Relaxed structures from a DFT study of these cases:
- an N vacancy with added 2 H near the interface of SiO2 on the polar faces of Al0.25Ga0.75N
- an N vacancy near the interface of SiO2 on the polar faces of Al0.25Ga0.75N

They can include metastable forms and reference structures, such as a clean host or a free molecule. Learned potentials proposed many of the starting structures, and made any amorphous part.

A periodic cell (Al20Ga59H8N74O73Si33, charge -3), relaxed in r2SCAN:
267
Lattice="11.4786 0 0 -0.4415 11.4701 0 0.8757 -0.6175 24.9292" pbc="T T T"
N 2.287 8.853 0.398
N 8.477 7.197 0.489
N 4.609 11.069 0.541
N 9.387 4.174 0.631
N 5.412 7.94 0.644
N 6.228 4.908 0.695
N 3.283 5.729 0.676
N 0.143 6.457 0.655
N 1.86 0.424 0.813
N 7.208 1.921 0.812
N 1.02 3.407 0.8
N 10.745 9.574 0.791
N 7.772 10.337 0.793
N 10.365 1.149 0.875
N 4.113 2.711 0.899
Ga 8.014 5.415 1.239
Ga 1.905 7.041 1.239
Ga 10.283 7.725 1.216
Ga 4.08 9.306 1.19
Ga 6.778 0.102 1.316
Ga 3.728 0.862 1.276
Ga 11.14 4.711 1.309
Ga 7.199 8.53 1.294
Al 1.04 10.076 1.255
Al 0.583 1.672 1.425
Ga 8.998 2.408 1.362
Ga 2.77 3.988 1.403
Al 5.004 6.184 1.351
Al 9.477 10.868 1.391
Ga 5.888 3.185 1.46
N 6.756 0.11 3.246
N 3.708 0.872 3.228
N 11.155 4.707 3.239
N 8.01 5.459 3.205
N 4.985 6.233 3.24
N 1.958 7.025 3.209
N 10.257 7.731 3.171
N 7.134 8.495 3.217
N 4.088 9.238 3.167
N 1.089 9.996 3.152
N 9.434 10.812 3.246
N 0.616 1.666 3.274
N 8.96 2.429 3.287
N 2.791 4.015 3.32
N 5.881 3.23 3.357
Ga 10.765 9.515 3.832
Ga 1.937 0.345 3.859
Ga 10.308 1.144 3.889
Ga 7.19 1.907 3.922
Ga 4.1 2.666 3.935
Ga 1.018 3.456 3.935
Ga 9.378 4.228 3.903
Al 6.292 4.991 3.911
Al 3.243 5.76 3.903
Ga 0.15 6.495 3.863
Ga 8.493 7.234 3.871
Al 5.397 8.003 3.855
Al 2.368 8.773 3.86
Ga 7.648 10.288 3.867
Ga 4.55 11.037 3.886
N 5.375 8.045 5.748
N 1.922 0.352 5.778
N 10.295 1.138 5.797
N 7.168 1.885 5.828
N 0.98 3.47 5.848
N 9.428 4.243 5.828
N 6.288 4.99 5.79
N 3.207 5.765 5.79
N 0.174 6.466 5.811
N 8.493 7.252 5.801
N 2.393 8.75 5.759
N 10.747 9.517 5.751
N 7.607 10.313 5.785
N 4.579 11.024 5.817
N 4.084 2.656 5.851
Al 6.758 0.115 6.39
Ga 0.596 1.639 6.446
Ga 8.959 2.423 6.425
Al 1.915 7.006 6.43
Ga 10.276 7.747 6.434
Ga 1.035 10.033 6.424
Ga 9.407 10.802 6.393
Ga 3.689 0.841 6.503
Ga 5.853 3.202 6.503
Ga 2.77 3.966 6.492
Al 11.167 4.718 6.454
Ga 8.045 5.471 6.508
Ga 4.977 6.268 6.524
Ga 7.141 8.52 6.466
Al 4.115 9.291 6.471
N 6.826 0.16 8.208
N 8.968 2.434 8.32
N 11.162 4.693 8.325
N 1.911 6.989 8.309
N 1.015 10.078 8.335
N 9.415 10.795 8.295
N 3.655 0.861 8.418
N 0.617 1.599 8.352
N 5.806 3.237 8.436
N 2.8 3.918 8.416
N 7.985 5.443 8.44
N 10.232 7.751 8.352
N 7.088 8.488 8.403
N 4.141 9.287 8.363
N 5.016 6.269 8.494
Ga 10.279 1.124 8.931
Ga 7.626 10.308 8.908
Al 1.911 0.341 9.021
Ga 7.194 1.923 8.967
Ga 1.01 3.394 9.041
Ga 9.389 4.194 9.024
Ga 0.113 6.492 8.959
Ga 2.345 8.811 8.983
Ga 10.722 9.54 9.003
Al 4.069 2.615 9.053
Ga 3.229 5.707 9.095
Ga 8.462 7.244 9.077
Al 6.264 4.964 9.158
Al 5.355 8.058 9.162
Ga 4.672 11.123 9.163
N 1.722 0.313 10.834
N 10.197 1.149 10.826
N 7.611 10.284 10.805
N 7.213 1.921 10.882
N 4.015 2.563 10.875
N 9.384 4.128 10.935
N 11.593 6.502 10.874
N 2.212 8.739 10.882
N 10.612 9.53 10.918
N 0.947 3.315 10.97
N 8.442 7.218 11.002
N 6.249 4.956 11.108
N 3.147 5.735 11.063
N 5.251 8.128 11.117
Ga 6.551 0.071 11.217
Al 1.829 7.003 11.312
Ga 9.316 10.844 11.41
Al 0.484 1.529 11.491
Al 8.923 2.377 11.522
Ga 5.75 3.042 11.545
Ga 11.173 4.684 11.512
Ga 7.127 8.557 11.598
Ga 0.881 10.06 11.64
Ga 2.745 3.775 11.695
Ga 8.097 5.411 11.691
Ga 10.223 7.762 11.681
Ga 4.907 6.265 11.848
Al 3.727 9.332 11.878
Ga 3.443 0.556 11.95
O 6.683 -0.249 13.021
O 11.569 1.09 13.125
H 2.86 1.283 13.208
O 9.154 2.218 13.245
O 5.495 2.265 13.166
H 2.704 3.94 13.213
H 10.405 7.84 13.199
H 0.835 10.005 13.176
O 11.377 5.141 13.262
O 8.684 5.326 13.425
O 3.072 8.616 13.377
O 7.526 8.9 13.359
O 8.916 11.129 13.623
O 4.966 6.212 13.719
Si 7.359 10.419 13.844
Si 10.165 1.148 13.889
Si 10.089 5.249 14.204
Si 5.364 2.421 14.721
Si 3.185 9.021 14.93
O 4.148 10.317 14.994
O 6.456 3.574 15.095
O 3.852 2.799 15.166
Si 4.364 6.304 15.205
O 10.159 6.535 15.246
O 10.218 4.013 15.258
O 3.062 5.303 15.336
O 10.59 1.465 15.437
O 6.836 10.491 15.391
O 5.738 1.132 15.632
O 1.24 3.228 15.654
O 3.844 7.763 15.674
Si 2.764 3.78 15.808
O 1.829 9.33 15.807
Si 5.348 11.011 15.813
Si 11.149 2.916 15.954
O 7.968 5.435 16.196
Si 7.309 3.944 16.377
Si 9.087 6.603 16.428
O 5.409 6.068 16.464
O 8.629 8.171 16.621
O 10.884 9.617 16.707
O 8.358 2.81 16.853
Si 0.95 9.322 17.151
O 3.067 3.772 17.395
Si 9.443 9.335 17.405
O 5.056 10.604 17.36
O 10.843 2.96 17.574
O 6.29 3.997 17.658
O 8.546 10.665 17.695
Si 5.817 5.519 17.93
O 9.679 6.216 17.898
O 1.029 7.914 18
Si 9.326 2.846 18.155
O 1.452 10.504 18.186
O 7.104 6.163 18.744
Si 3.195 4.578 18.758
Si 5.45 -0.405 18.893
O 1.912 5.541 18.948
O 4.514 5.524 18.882
O 9.858 8.847 18.905
Si 8.523 0.005 19.044
O 9.145 1.49 19.008
Si 8.656 5.696 19.045
O 4.494 0.901 19.067
O 8.888 4.087 19.127
O 6.943 0.071 19.264
Si 1.473 7.049 19.304
Si 1.694 -0.418 19.705
O 3.328 3.397 19.838
O 4.519 9.779 19.788
O 2.107 1.126 19.942
Si 3.578 1.825 20.048
O 2.747 7.791 19.969
O 11.194 10.85 20.134
Si 9.988 9.785 20.218
O 8.657 10.678 20.346
O 9.101 6.386 20.436
O 11.753 6.839 20.401
Si 3.338 9.115 20.683
O 2.149 10.209 20.754
Si 10.357 7.093 21.159
O 10.2 8.69 21.366
O 4.353 1.866 21.462
O 5.789 -0.272 22.066
O 3.676 8.685 22.224
Si 5.259 1.15 22.562
O 10.237 6.487 22.695
O 6.18 8.632 23.108
O 5.341 4.171 23.198
O 11.507 4.241 23.233
O 1.576 7.321 23.187
O 6.461 1.937 23.317
O 10.191 1.918 23.329
O 8.782 4.098 23.311
O 2.752 4.728 23.293
O 1.549 0.889 23.43
O 7.436 6.265 23.369
O 8.196 -0.554 23.518
O 4.71 6.601 23.484
O 8.749 8.347 23.516
Si 2.703 8.4 23.513
Ga 6.013 10.362 23.509
Ga 1.176 5.584 23.64
O 1.998 9.88 23.605
O 10.33 10.371 23.565
O 4.128 0.662 23.696
Si 10.208 3.464 23.748
Ga 7.022 3.724 23.692
Si 8.983 6.77 23.693
Ga 11.286 0.609 23.839
Si 4.204 5.081 23.81
Si 6.17 7.237 23.802
Si 2.711 -0.043 23.989
Si 8.861 9.874 23.959
H 8.042 1.273 24.717
H 1.927 2.786 24.704
H 11.573 9.037 24.699
H 5.067 2.144 24.816

A periodic cell (Al20Ga59H8N74O73Si33, charge -2, net moment 1 μB), relaxed in r2SCAN:
267
Lattice="11.4786 0 0 -0.4415 11.4701 0 0.8757 -0.6175 24.9292" pbc="T T T"
N 2.278 8.851 0.406
N 8.468 7.195 0.492
N 4.599 11.066 0.549
N 9.377 4.171 0.641
N 6.218 4.906 0.704
N 3.273 5.728 0.683
N 0.134 6.457 0.661
N 5.403 7.938 0.651
N 1.849 0.422 0.823
N 7.197 1.917 0.823
N 1.01 3.406 0.807
N 10.735 9.572 0.8
N 7.76 10.333 0.8
N 10.353 1.147 0.886
N 4.103 2.71 0.911
Ga 8.004 5.414 1.238
Ga 1.895 7.04 1.238
Ga 10.272 7.723 1.215
Ga 4.07 9.304 1.191
Ga 6.767 0.098 1.317
Ga 3.717 0.86 1.276
Ga 11.129 4.71 1.309
Ga 7.189 8.528 1.294
Al 1.029 10.074 1.256
Al 0.571 1.67 1.427
Ga 8.986 2.405 1.366
Ga 2.759 3.988 1.403
Al 4.994 6.183 1.353
Al 9.465 10.866 1.393
Ga 5.878 3.183 1.465
N 3.696 0.87 3.237
N 11.143 4.705 3.244
N 7.998 5.459 3.21
N 4.973 6.232 3.247
N 1.945 7.025 3.216
N 10.245 7.73 3.176
N 7.122 8.495 3.224
N 4.076 9.237 3.176
N 1.076 9.995 3.16
N 6.743 0.107 3.254
N 0.602 1.663 3.281
N 8.944 2.425 3.297
N 2.778 4.013 3.326
N 9.419 10.809 3.255
N 5.87 3.226 3.367
Ga 10.752 9.514 3.829
Ga 1.923 0.343 3.856
Ga 10.294 1.141 3.886
Ga 7.176 1.9 3.927
Ga 4.087 2.665 3.931
Ga 1.004 3.454 3.931
Ga 9.364 4.226 3.897
Al 6.281 4.988 3.907
Al 3.23 5.76 3.898
Ga 0.138 6.495 3.857
Ga 8.482 7.233 3.867
Al 5.384 8.002 3.853
Al 2.356 8.772 3.86
Ga 7.633 10.288 3.87
Ga 4.538 11.034 3.886
N 1.907 0.352 5.785
N 10.279 1.135 5.802
N 7.15 1.876 5.843
N 9.412 4.24 5.829
N 6.276 4.986 5.793
N 3.193 5.764 5.793
N 0.16 6.467 5.814
N 8.48 7.252 5.803
N 5.362 8.044 5.755
N 2.378 8.75 5.77
N 10.735 9.519 5.756
N 7.587 10.315 5.799
N 4.562 11.021 5.828
N 4.07 2.656 5.856
N 0.965 3.468 5.851
Al 6.734 0.109 6.405
Ga 0.578 1.638 6.436
Ga 8.943 2.421 6.417
Al 11.15 4.717 6.441
Al 1.899 7.005 6.423
Ga 10.263 7.749 6.426
Ga 1.02 10.033 6.422
Ga 9.391 10.799 6.389
Ga 3.673 0.842 6.488
Ga 5.84 3.2 6.495
Ga 2.754 3.966 6.478
Ga 8.034 5.471 6.498
Ga 4.964 6.263 6.509
Ga 7.131 8.517 6.46
Al 4.101 9.288 6.468
N 6.777 0.146 8.244
N 8.944 2.427 8.318
N 11.143 4.694 8.316
N 1.898 6.99 8.312
N 1.002 10.082 8.346
N 9.392 10.791 8.298
N 3.637 0.868 8.419
N 0.597 1.598 8.353
N 5.79 3.236 8.442
N 2.785 3.92 8.413
N 7.974 5.443 8.436
N 10.22 7.759 8.351
N 7.079 8.483 8.404
N 4.132 9.284 8.377
N 5.003 6.261 8.488
Ga 10.254 1.12 8.917
Ga 0.091 6.492 8.941
Ga 7.609 10.3 8.911
Al 1.892 0.349 8.999
Ga 7.176 1.921 8.964
Al 4.055 2.627 9.025
Ga 0.987 3.401 9.019
Ga 9.372 4.19 9.01
Ga 2.329 8.808 8.976
Ga 10.706 9.543 9.005
Al 6.259 4.964 9.141
Ga 3.216 5.709 9.073
Ga 8.456 7.242 9.069
Al 5.357 8.038 9.14
Ga 4.619 11.113 9.149
N 1.772 0.352 10.841
N 10.188 1.141 10.814
N 7.585 10.286 10.812
N 7.2 1.915 10.883
N 3.998 2.58 10.872
N 9.369 4.122 10.923
N 11.571 6.504 10.856
N 2.22 8.734 10.887
N 10.628 9.555 10.926
N 0.93 3.327 10.95
N 8.446 7.222 10.999
N 6.249 4.945 11.097
N 3.135 5.732 11.061
N 5.273 8.072 11.1
Ga 6.563 0.082 11.269
Al 1.8 6.992 11.288
Ga 9.304 10.842 11.428
Al 0.453 1.546 11.462
Al 8.919 2.375 11.517
Ga 11.146 4.689 11.502
Ga 5.771 3.063 11.55
Ga 7.14 8.547 11.603
Ga 2.699 3.844 11.677
Ga 8.105 5.414 11.69
Ga 10.227 7.774 11.682
Ga 0.904 10.08 11.66
Ga 3.455 0.853 11.758
Ga 4.917 6.223 11.848
Al 3.802 9.154 11.829
O 6.699 -0.227 13.061
O 11.598 1.106 13.105
O 9.171 2.211 13.233
O 5.485 2.289 13.157
H 2.702 3.828 13.203
O 11.389 5.153 13.243
H 10.415 7.854 13.198
H 0.876 10.036 13.19
H 3.238 0.818 13.282
O 8.703 5.326 13.414
O 3.118 8.682 13.372
O 7.524 8.906 13.36
O 8.943 11.125 13.595
O 4.974 6.212 13.704
Si 10.193 1.152 13.88
Si 7.38 10.422 13.863
Si 10.107 5.252 14.2
Si 5.382 2.427 14.724
Si 3.215 9.046 14.942
O 4.197 10.322 15.017
O 6.47 3.586 15.082
O 3.858 2.775 15.16
O 10.242 4.004 15.235
Si 4.373 6.296 15.199
O 10.179 6.535 15.238
O 3.083 5.281 15.304
O 10.614 1.46 15.424
O 6.88 10.5 15.412
O 5.78 1.141 15.623
O 1.259 3.218 15.649
O 3.838 7.753 15.65
Si 2.782 3.769 15.812
O 1.854 9.355 15.805
Si 5.39 11.024 15.839
Si 11.167 2.914 15.952
O 7.988 5.443 16.176
Si 7.327 3.954 16.367
O 5.421 6.073 16.449
Si 9.107 6.61 16.424
O 8.658 8.18 16.614
O 10.907 9.629 16.708
O 8.376 2.818 16.84
Si 0.972 9.335 17.155
O 3.091 3.784 17.392
Si 9.467 9.341 17.411
O 5.092 10.626 17.381
O 10.855 2.963 17.564
O 6.303 4.006 17.643
O 8.565 10.668 17.703
Si 5.833 5.528 17.921
O 9.698 6.216 17.891
O 1.052 7.921 17.994
Si 9.337 2.85 18.15
O 1.477 10.513 18.188
O 7.124 6.173 18.726
Si 3.214 4.59 18.76
Si 5.475 -0.397 18.921
O 4.532 5.538 18.872
O 1.93 5.551 18.944
O 9.882 8.85 18.908
O 9.162 1.496 19.003
Si 8.672 5.703 19.04
Si 8.546 0.009 19.055
O 4.517 0.908 19.09
O 8.899 4.093 19.117
O 6.968 0.077 19.289
Si 1.486 7.057 19.304
Si 1.715 -0.405 19.707
O 3.353 3.408 19.836
O 4.54 9.778 19.798
O 2.118 1.143 19.934
O 2.753 7.805 19.975
Si 3.59 1.836 20.058
O 11.218 10.851 20.136
Si 10.012 9.787 20.224
O 9.112 6.393 20.43
O 11.762 6.84 20.397
O 8.684 10.684 20.354
Si 3.352 9.124 20.692
O 2.176 10.232 20.759
Si 10.368 7.095 21.16
O 10.217 8.691 21.373
O 4.343 1.878 21.483
O 5.78 -0.266 22.071
O 3.675 8.691 22.235
Si 5.25 1.153 22.576
O 10.235 6.484 22.695
O 6.175 8.632 23.117
O 5.335 4.173 23.205
O 11.501 4.235 23.246
O 1.571 7.319 23.192
O 6.451 1.937 23.337
O 10.175 1.915 23.342
O 8.775 4.103 23.323
O 2.744 4.725 23.3
O 1.539 0.89 23.443
O 7.428 6.264 23.373
O 8.187 -0.554 23.528
O 4.7 6.603 23.492
O 8.745 8.344 23.517
Si 2.696 8.4 23.517
Ga 6.005 10.362 23.51
Ga 1.168 5.582 23.641
O 1.986 9.877 23.617
O 10.323 10.369 23.579
O 4.12 0.657 23.71
Ga 7.014 3.724 23.696
Si 8.978 6.767 23.69
Ga 11.274 0.608 23.844
Si 10.199 3.462 23.756
Si 4.196 5.081 23.813
Si 6.162 7.235 23.806
Si 2.7 -0.046 23.997
Si 8.852 9.871 23.963
H 8.03 1.271 24.727
H 1.915 2.783 24.712
H 11.561 9.038 24.708
H 5.061 2.144 24.828

A periodic cell (Al20Ga59H8N74O73Si33, charge +3), relaxed in r2SCAN:
267
Lattice="11.4786 0 0 -0.4415 11.4701 0 0.8757 -0.6175 24.9292" pbc="T T T"
N 8.452 7.141 0.5
N 2.266 8.807 0.461
N 4.58 11.028 0.587
N 9.368 4.125 0.693
N 3.256 5.684 0.725
N 0.128 6.415 0.704
N 5.378 7.896 0.695
N 6.201 4.859 0.758
N 1.839 0.376 0.867
N 10.337 1.1 0.94
N 7.186 1.868 0.873
N 0.996 3.358 0.858
N 10.716 9.518 0.851
N 7.737 10.288 0.853
N 4.087 2.658 0.964
Ga 7.99 5.368 1.247
Ga 10.252 7.67 1.227
Ga 4.054 9.265 1.212
Ga 6.747 0.048 1.339
Ga 3.699 0.807 1.298
Ga 11.12 4.667 1.331
Ga 1.885 6.997 1.264
Ga 7.175 8.477 1.299
Al 1.012 10.027 1.274
Ga 8.976 2.357 1.395
Ga 2.746 3.942 1.424
Al 4.977 6.136 1.377
Al 9.448 10.816 1.417
Al 0.557 1.617 1.456
Ga 5.867 3.131 1.49
N 10.237 7.668 3.226
N 4.061 9.178 3.234
N 1.063 9.931 3.209
N 6.733 0.04 3.307
N 3.681 0.802 3.293
N 0.591 1.593 3.331
N 11.135 4.645 3.295
N 7.992 5.4 3.252
N 4.959 6.17 3.291
N 1.931 6.963 3.275
N 7.116 8.433 3.26
N 9.412 10.744 3.304
N 8.937 2.357 3.351
N 5.864 3.158 3.414
N 2.767 3.952 3.374
Al 5.378 7.939 3.849
Ga 10.745 9.45 3.844
Ga 1.906 0.27 3.867
Ga 10.285 1.072 3.906
Ga 7.17 1.831 3.939
Ga 4.078 2.601 3.923
Ga 0.993 3.384 3.935
Ga 9.354 4.161 3.901
Al 6.273 4.926 3.905
Al 3.217 5.7 3.915
Ga 0.129 6.432 3.871
Ga 8.472 7.172 3.874
Al 2.339 8.706 3.881
Ga 7.628 10.222 3.878
Ga 4.531 10.968 3.897
N 1.891 0.26 5.84
N 6.273 4.912 5.821
N 5.359 7.966 5.779
N 2.357 8.666 5.844
N 10.739 9.444 5.817
N 10.277 1.044 5.863
N 7.153 1.793 5.89
N 4.067 2.58 5.884
N 0.955 3.374 5.886
N 9.404 4.152 5.868
N 3.183 5.695 5.851
N 0.148 6.388 5.892
N 8.472 7.186 5.854
N 7.595 10.243 5.853
N 4.559 10.943 5.897
Al 6.747 0.032 6.41
Ga 3.651 0.775 6.442
Ga 0.572 1.551 6.449
Ga 8.944 2.336 6.418
Ga 2.74 3.881 6.441
Al 11.141 4.621 6.43
Ga 10.252 7.681 6.426
Ga 7.115 8.454 6.449
Al 4.091 9.189 6.434
Ga 9.396 10.711 6.415
Ga 5.844 3.12 6.458
Ga 8.037 5.391 6.47
Ga 4.97 6.19 6.484
Al 1.884 6.92 6.454
Ga 1.012 9.951 6.456
N 6.774 0.049 8.309
N 11.137 4.57 8.342
N 3.626 0.784 8.439
N 0.605 1.489 8.416
N 8.947 2.313 8.361
N 5.802 3.145 8.442
N 2.77 3.812 8.405
N 7.992 5.359 8.448
N 1.882 6.885 8.438
N 10.203 7.691 8.417
N 7.039 8.427 8.438
N 4.125 9.172 8.393
N 9.412 10.675 8.384
N 5.021 6.184 8.521
N 1.013 9.981 8.47
Ga 4.578 10.995 8.849
Ga 10.263 1.014 8.942
Ga 11.506 6.366 8.873
Ga 7.626 10.203 8.948
Al 1.899 0.266 9.034
Ga 7.172 1.848 8.954
Al 4.069 2.562 8.956
Ga 0.991 3.291 9.008
Ga 9.364 4.083 8.977
Ga 3.263 5.562 9.004
Ga 8.399 7.179 8.993
Ga 2.361 8.711 8.994
Al 6.281 4.865 9.083
Ga 10.723 9.441 9.063
Al 5.348 7.952 9.17
H 4.898 11.084 10.582
N 4.027 2.562 10.814
N 10.224 1.003 10.863
N 7.222 1.851 10.915
N 9.381 4.026 10.948
N 11.514 6.359 10.859
N 8.351 7.199 10.947
N 7.649 10.193 10.88
N 1.867 0.248 10.959
N 0.934 3.208 10.997
N 3.167 5.591 11.027
Al 1.792 6.788 10.988
N 2.291 8.536 10.975
N 6.32 4.832 11.06
N 5.227 7.998 11.237
N 10.732 9.383 11.248
Ga 6.839 0.073 11.415
Al 0.463 1.42 11.52
Al 8.969 2.275 11.516
Ga 11.153 4.562 11.46
Ga 10.134 7.537 11.514
Ga 3.565 0.931 11.647
Ga 5.795 3 11.57
Ga 2.717 3.771 11.649
Ga 8.145 5.373 11.557
Ga 9.369 10.73 11.569
Ga 4.979 6.054 11.741
Ga 7.097 8.504 11.706
Ga 1.107 9.936 11.657
Al 3.679 8.628 12.226
H 4.256 -0.028 12.595
O 9.473 5.943 12.945
O 5.231 2.264 13.137
O 6.74 -0.261 13.16
O 11.64 0.884 13.156
O 9.267 2.166 13.219
H 2.684 3.658 13.184
O 2.373 9.666 13.223
O 0.375 5.257 13.322
O 7.568 8.879 13.449
O 5.138 5.928 13.569
O 8.956 11.094 13.749
H 0.998 4.683 13.812
Si 10.241 1.113 13.948
Si 7.399 10.385 14.013
O 3.737 7.954 14.137
Si 10.42 5.529 14.193
Si 5.383 2.552 14.701
O 6.621 3.632 14.727
Si 2.998 9.389 14.729
Si 4.32 6.477 14.83
O 4.182 10.429 14.914
O 10.265 4.143 14.961
O 3.002 5.548 15.124
O 3.942 3.094 15.242
O 10.433 6.758 15.227
O 10.68 1.624 15.425
O 1.233 3.5 15.461
O 6.801 10.523 15.509
O 5.735 1.25 15.601
O 8.031 5.785 15.675
Si 2.765 4.046 15.783
Si 5.76 -0.342 15.869
Si 11.153 3.119 15.885
Si 7.331 4.309 16.003
O 2.052 9.163 15.97
O 5.134 6.783 16.216
Si 9.153 6.864 16.257
O 8.81 8.445 16.421
O 8.322 3.233 16.66
O 11.118 9.712 16.676
O 6.101 4.526 17.034
Si 1.091 9.306 17.306
Si 9.631 9.541 17.329
O 4.881 10.683 17.342
O 10.758 3.311 17.444
O 2.83 4.157 17.353
O 8.793 10.913 17.524
Si 5.686 5.983 17.592
O 9.584 6.338 17.711
Si 9.213 3.153 18.02
O 1.077 7.864 18.051
O 1.636 10.481 18.287
O 7.036 6.498 18.37
O 4.473 5.818 18.623
O 9.019 1.748 18.756
Si 3.239 4.762 18.783
O 9.938 9.028 18.832
Si 5.509 -0.406 18.917
Si 8.63 0.187 18.871
Si 8.517 5.954 18.885
O 7.061 -0.022 19.038
O 8.682 4.337 19
O 4.666 0.952 19.163
O 1.978 5.609 19.303
Si 1.449 7.124 19.474
O 3.659 3.485 19.65
Si 1.853 -0.3 19.771
O 2.209 1.281 19.819
O 4.61 9.767 19.801
Si 3.703 1.921 20.046
O 2.641 8.002 20.096
O 9.277 -0.485 20.194
Si 10.056 9.942 20.187
O 11.374 10.865 20.198
O 8.937 6.644 20.262
O 11.614 6.961 20.407
Si 3.411 9.246 20.787
O 2.379 10.493 20.872
Si 10.193 7.221 21.119
O 10.039 8.822 21.333
O 4.313 1.948 21.534
O 5.774 -0.24 22.063
O 3.704 8.743 22.31
Si 5.212 1.16 22.605
O 10.077 6.48 22.576
O 5.337 4.188 23.223
O 1.599 7.27 23.204
O 6.15 8.616 23.17
O 11.447 4.268 23.288
O 2.729 4.65 23.346
O 6.404 1.921 23.408
O 10.162 1.896 23.387
O 8.756 4.105 23.395
O 7.361 6.227 23.402
O 1.513 0.851 23.499
O 4.631 6.598 23.545
Ga 5.98 10.357 23.505
O 8.168 -0.582 23.573
O 8.705 8.303 23.577
Si 2.704 8.363 23.558
O 4.097 0.606 23.728
Ga 6.993 3.702 23.729
Ga 1.179 5.547 23.667
Si 8.916 6.715 23.688
O 1.945 9.819 23.686
O 10.305 10.324 23.656
Si 10.181 3.443 23.797
Si 4.174 5.051 23.843
Si 6.112 7.211 23.84
Ga 11.247 0.572 23.881
Si 2.677 -0.094 24.027
Si 8.824 9.831 24.005
H 8.021 1.223 24.776
H 1.904 2.726 24.761
H 11.542 8.993 24.758
H 5.062 2.085 24.879
